a search for hops corrected in HSE06 (with a learned potential, which alone relaxed some or all structures) run on KYMnO4 in Pbcm, no. 57, ion: K, by: vacancy, directions: 1 finished: K vacancy migration barrier along the lowest-energy path (HSE06) = 0.94 eV
r2SCAN+rVV10 run on disodium peroxide (Na2O2) in P-62m, no. 189, (10-12) surface plane (remark: may be polar) finished: γ_surf = 0.91 J/m²
r²SCAN run on Na2InCr2S6 in C2/m, no. 12 finished: formation energy per atom = -1.03 eV atom⁻¹
the study of a defect in HSE06 (on r2SCAN's structures) run on SrBe2N2 in I4/mcm, no. 140, Te_{N} center finished: tellurium donor binding energy below the conduction band edge with the HSE06 hybrid functional = 0.09 eV, HSE06 depth of the defect's deepest level from the nearer band edge = 0.09 eV
r²SCAN run on CdZn7Se8(110) surface in F-43m, no. 216 finished: non-dissociative H2 adsorption energy with the r2SCAN functional = -0.05 eV
r²SCAN run on LuAg3Hg2 in P-62m, no. 189 finished: magnetic moment per atom = 0.00 μ_B/atom
r2SCAN+U+rVV10 run on Sr2NiF6 in P-3 (remark: the magnetic order is undecided) finished: largest atomic magnetic moment = 1.75 Bohr magnetons, saturation magnetization = 0.20 T, E(lowest non-FM order) − E(FM) = 0.0 meV per magnetic atom
r²SCAN run on Ti3Ni12Sb in Im-3m, no. 229 finished: bulk modulus B_0 = 206 GPa